a single Ru adatom at a B step (with a triangular microfacet) of Ru(0001) by transition-state theory on r²SCAN+rVV10 with PBEsol's prefactor (remark: this method missed its lab check on barriers; the program warned about an electronic state; functionals disagree on its spin; the slab's magnetism may be an artefact; the prefactor is assumed, and may be tenfold off) → rate per path of descending the step by exchange (25 °C) 11000 s⁻¹, rate per path of descending the step by exchange (100 °C) 550000 s⁻¹, rate per path of descending the step by exchange (250 °C) 4.9e+07 s⁻¹, rate per path of descending the step by exchange (400 °C) 5.9e+08 s⁻¹
isolated Cu adatom at an Ag-alloyed B-type step edge on Cu(111) (Ag in alternate edge sites) by transition-state theory on PBEsol with r²SCAN+rVV10's prefactor (remark: the same calculation in r2SCAN+rVV10 missed its lab check on barriers; the adatom is metastable, as it's lower once it enters or rearranges the surface; the added element's arrangement is assumed; the prefactor is assumed, and may be tenfold off; only a scale, as the barrier is under 3 kT) → rate per path of descending the step by exchange (250 °C) 2.1e+11 s⁻¹, rate per path of descending the step by exchange (400 °C) 3.5e+11 s⁻¹
a single Mo adatom at a close-packed step, with Ti in every second site of its edge, of Mo(110) by transition-state theory on PBEsol (remark: the same calculation in r2SCAN+rVV10 missed its lab check on barriers; the adatom is metastable, as it's lower once it enters or rearranges the surface; the added element's arrangement is assumed; the prefactor is assumed, and may be tenfold off) → rate per path of descending the step by exchange (25 °C) 6.6 s⁻¹, rate per path of descending the step by exchange (100 °C) 1400 s⁻¹, rate per path of descending the step by exchange (250 °C) 580000 s⁻¹, rate per path of descending the step by exchange (400 °C) 1.7e+07 s⁻¹
a single Ir adatom at a B step (with a triangular microfacet), with Si in every second site of its edge, of Ir(111) by transition-state theory on r²SCAN+rVV10 (remark: this method missed its lab check on barriers; the adatom is metastable, as it's lower once it enters or rearranges the surface; the program warned about an electronic state; the added element's arrangement is assumed; the prefactor is assumed, and may be tenfold off) → rate per path of descending the step by exchange (25 °C) 3.9e+06 s⁻¹, rate per path of descending the step by exchange (100 °C) 5.9e+07 s⁻¹, rate per path of descending the step by exchange (250 °C) 1.3e+09 s⁻¹, rate per path of descending the step by exchange (400 °C) 7.2e+09 s⁻¹
one Cu adatom at the A step of Al(111), the step with a square microfacet by transition-state theory on r²SCAN+rVV10 (remark: this method missed its lab check on barriers; the prefactor is assumed, and may be tenfold off; only a scale, as the barrier is under 3 kT) → rate per path of descending the step by exchange (25 °C) 2.2e+12 s⁻¹, rate per path of descending the step by exchange (100 °C) 2.2e+12 s⁻¹, rate per path of descending the step by exchange (250 °C) 2.3e+12 s⁻¹, rate per path of descending the step by exchange (400 °C) 2.3e+12 s⁻¹
a single Ir adatom at an A step (with a square microfacet) of Co(0001) by transition-state theory on RPBE (remark: the same calculation in r2SCAN+rVV10 missed its lab check on barriers; the prefactor is assumed, and may be tenfold off) → rate per path of descending the step by exchange (25 °C) 7.2e+09 s⁻¹, rate per path of descending the step by exchange (100 °C) 2.2e+10 s⁻¹, rate per path of descending the step by exchange (250 °C) 7.8e+10 s⁻¹
one Ru adatom at the A step of Rh(111), the step with a square microfacet by transition-state theory on PBEsol (remark: the same calculation in r2SCAN+rVV10 missed its lab check on barriers; functionals disagree on its spin; the prefactor is assumed, and may be tenfold off) → rate per path of descending the step by exchange (25 °C) 1.4e+08 s⁻¹, rate per path of descending the step by exchange (100 °C) 1.1e+09 s⁻¹, rate per path of descending the step by exchange (250 °C) 1.2e+10 s⁻¹, rate per path of descending the step by exchange (400 °C) 4.3e+10 s⁻¹
a single Co adatom at a B step (with a triangular microfacet) of Pt(111) by transition-state theory on RPBE with PBEsol's prefactor (remark: the same calculation in r2SCAN+rVV10 missed its lab check on barriers; the prefactor is assumed, and may be tenfold off) → rate per path of descending the step by exchange (25 °C) 33000 s⁻¹, rate per path of descending the step by exchange (100 °C) 1.3e+06 s⁻¹, rate per path of descending the step by exchange (250 °C) 9e+07 s⁻¹, rate per path of descending the step by exchange (400 °C) 9.3e+08 s⁻¹